First-principles data

compound  symmetry  system  functional  remark  result  measured
Fe2Co3Pd3  P-4m2, tetragonal  -  DFT-PBEsol  -  density of states within about 0.4 eV of the Fermi level 0.846 states/eV per atom; spin polarisation near the Fermi level -55.42 %; largest spin moment on one atom 3.047 μB  -
Ba2Ag3Se2S2  I4/mmm, tetragonal  -  DFT-PBEsol  without LO-TO splitting  top optical phonon 379 cm⁻¹  -
MnRhNiGa  F-43m, cubic  (110) surface plane, film thickness 6.2 Å  r²SCAN+rVV10  doubtful: it includes the strain energy of another functional's geometry  surface energy 2.10 J/m²  -
paramontroseite VO2  Pnma  (100) surface, 13.9 Å film  DFT-HSE06  -  computed band gap 0.00 eV  bulk VO2 (monoclinic M): band gap = 0.7 eV (approximate, insulating low-temperature phase)